First-principles data

Mn₂Sc₂S₅ (manganese scandium sulfide) in Cm by r2SCAN+rVV10 -> calculated density 3.33 g/cm3, energy above the convex hull of competing phases 16 meV per atom, atomisation energy per atom 5.13 eV/atom
LaFeGeH in P4/nmm by PBEsol -> calculated density 7.02 g/cm3, energy above the convex hull of competing phases 50 meV per atom, density of states at the Fermi level 0.19 per eV per atom
clinopyroxene magnesium metagermanate by r2SCAN -> calculated density 4.43 g/cm3, energy above the convex hull of competing phases -8 meV per atom, atomisation energy per atom 5.17 eV/atom; vs measured: MgGeO3 (ilmenite, R-3): density = 4.97 g/cm³
Sr₃(AsO₄)₂ (strontium arsenate) in R3̄m by r2SCAN -> calculated density 4.96 g/cm3, energy above the convex hull of competing phases -162 meV per atom, atomisation energy per atom 5.12 eV/atom
CuNi₄Se₅ (copper nickel selenide) in Pmma by r2SCAN+rVV10 -> calculated density 6.93 g/cm3, energy above the convex hull of competing phases 42 meV per atom, atomisation energy per atom 4.02 eV/atom, density of states at the Fermi level 0.35 per eV per atom
ThTe₂ (thorium ditelluride) in P4/n by r2SCAN+rVV10 -> calculated density 8.05 g/cm3, energy above the convex hull of competing phases -44 meV per atom, atomisation energy per atom 5.17 eV/atom
Li5Fe4Co2As6 in Pmm2 by r2SCAN -> calculated density 4.70 g/cm3, energy above the convex hull of competing phases 111 meV per atom, atomisation energy per atom 3.49 eV/atom
K₂Fe₂VO₅(PO₄) in C2/m by r2SCAN+U -> calculated density 3.10 g/cm3
MgSi₃S₂ in R3̄m by r2SCAN -> calculated density 2.39 g/cm3, energy above the convex hull of competing phases 33 meV per atom, atomisation energy per atom 4.34 eV/atom
Ni2TeO6 in P312 by r2SCAN -> calculated density 5.23 g/cm3, energy above the convex hull of competing phases 91 meV per atom, atomisation energy per atom 4.14 eV/atom
TaRu₁₆Si₁₅ (tantalum ruthenium silicide) in Pmmm by r2SCAN -> calculated density 9.13 g/cm3, energy above the convex hull of competing phases 25 meV per atom, atomisation energy per atom 6.21 eV/atom, density of states at the Fermi level 0.12 per eV per atom
Zn2Sn2As3P in C2 by r2SCAN+rVV10 -> calculated density 5.33 g/cm3, energy above the convex hull of competing phases 2 meV per atom, atomisation energy per atom 3.13 eV/atom
Y₂AgCuO₄ (yttrium silver copper oxide) in Pmm2 by r2SCAN -> calculated density 6.51 g/cm3, energy above the convex hull of competing phases 67 meV per atom, atomisation energy per atom 5.84 eV/atom, density of states at the Fermi level 0.06 per eV per atom
Ba₂Ir₂S₅ (barium iridium sulfide) in P2₁/m by r2SCAN -> calculated density 6.30 g/cm3, energy above the convex hull of competing phases 187 meV per atom, atomisation energy per atom 4.86 eV/atom
MoAgSi₂ (molybdenum silver silicide) in P4/nmm by r2SCAN -> calculated density 7.30 g/cm3, energy above the convex hull of competing phases 247 meV per atom, atomisation energy per atom 4.57 eV/atom, density of states at the Fermi level 0.53 per eV per atom
AuBO3 in P21/c, no spin by r2SCAN -> calculated density 6.68 g/cm3, atomisation energy per atom 4.93 eV/atom
NbMn₅Ru₄ intermetallic in Amm2, no spin by r2SCAN -> calculated density 10.19 g/cm3, atomisation energy per atom 4.41 eV/atom, density of states at the Fermi level 1.285 per eV per atom
MgAl₂S₄ (magnesium thioaluminate) in P4₁22, no spin by r2SCAN+rVV10 -> calculated density 2.65 g/cm3, atomisation energy per atom 4.47 eV/atom
Ta₄Nb₂MnFe₆H₃ in R32 by r2SCAN -> calculated density 10.93 g/cm3, energy above the convex hull of competing phases 110 meV per atom, atomisation energy per atom 5.24 eV/atom, density of states at the Fermi level 0.63 per eV per atom
ScPtGe₂As₅ in P1 by r2SCAN+rVV10 -> calculated density 6.46 g/cm3, energy above the convex hull of competing phases 55 meV per atom, atomisation energy per atom 4.28 eV/atom, density of states at the Fermi level 0.06 per eV per atom
Eu₂Y₂Se₅ (europium yttrium selenide) in P2₁/c by r2SCAN -> calculated density 5.47 g/cm3, energy above the convex hull of competing phases 11 meV per atom, atomisation energy per atom 5.06 eV/atom, density of states at the Fermi level 0.11 per eV per atom
Ba₂Y₂S₅ (barium yttrium sulfide) in P2₁/m by r2SCAN -> calculated density 4.06 g/cm3, energy above the convex hull of competing phases 57 meV per atom, atomisation energy per atom 5.43 eV/atom
NiCr2ZrO6 in Pca21 by r2SCAN+U -> calculated density 5.77 g/cm3, energy above the convex hull of competing phases 73 meV per atom
PuFe2 in Fd-3m by r2SCAN -> calculated density 12.19 g/cm3, energy above the convex hull of competing phases -1 meV per atom, atomisation energy per atom 4.20 eV/atom, density of states at the Fermi level 1.07 per eV per atom; vs measured: density = 12.53 g/cm³ (Cu2Mg type, X-ray)
PtHfTeSe₆ in P3m1 by r2SCAN -> calculated density 6.89 g/cm3, energy above the convex hull of competing phases 25 meV per atom, atomisation energy per atom 3.92 eV/atom
CsTe₃I in P4/nmm by r2SCAN -> calculated density 4.53 g/cm3, energy above the convex hull of competing phases 206 meV per atom, atomisation energy per atom 2.26 eV/atom, density of states at the Fermi level 0.13 per eV per atom
V2MoO8 in P-1, no spin by r2SCAN+rVV10 -> calculated density 3.75 g/cm3, atomisation energy per atom 5.82 eV/atom
Ga₇Al₄As₁₁ (gallium aluminum arsenide) in P3m1 by r2SCAN -> calculated density 4.70 g/cm3, energy above the convex hull of competing phases 1 meV per atom, atomisation energy per atom 3.51 eV/atom
Ga2SiO3 in Cmc21 by r2SCAN -> calculated density 4.53 g/cm3, energy above the convex hull of competing phases 186 meV per atom, atomisation energy per atom 5.06 eV/atom, density of states at the Fermi level 0.14 per eV per atom
Sr₂ZnSiS₅ in Pbca by r2SCAN -> calculated density 3.35 g/cm3, energy above the convex hull of competing phases 50 meV per atom, atomisation energy per atom 4.31 eV/atom
PdGeAs₂ in Pbcn, no spin by r2SCAN+rVV10 -> calculated density 7.14 g/cm3, atomisation energy per atom 3.84 eV/atom, density of states at the Fermi level 0.089 per eV per atom
Li₃(B₂H₇)(BH₄)₂ in Cmmm by r2SCAN -> calculated density 0.67 g/cm3, atomisation energy per atom 3.23 eV/atom